Computed values

[PET-OMAD-S (machine-learned potential)] In₄B₂P₃Sb₂As in #8 (remark: without LO-TO splitting): highest phonon wavenumber at q = 0 (without LO–TO splitting) = 762 cm⁻¹
[MACE-MPA-0+D3(BJ) (machine-learned potential)] GaTe, sheet, +1.5% biaxial strain in its plane (remark: without LO-TO splitting): highest phonon wavenumber at q = 0 (without LO–TO splitting) = 244 cm⁻¹